Cu3N (Pm-3m) by HSE -> calculated band-gap energy 0.87 eV [measured: band gap = 1.75 eV]